low-density a-InGaZnO₄ model with ρ = 5.53 g·cm⁻³, O atom (bonded to 2 In and 2 Ga; 2.89 Å from the defect) at an O vacancy (charge +2; the missing O was bonded to 3 In and 1 Ga; nearest metals In at 1.7 Å, Ga at 2.5 Å, In at 2.5 Å, In at 2.6 Å and Zn at 3.0 Å) / HSE06 on r2SCAN geometries (remark: such values missed their lab check; a learned potential made the glass; includes a lasting rearrangement of the glass) / ¹⁷O quadrupole coupling constant (C_Q) 3.47 MHz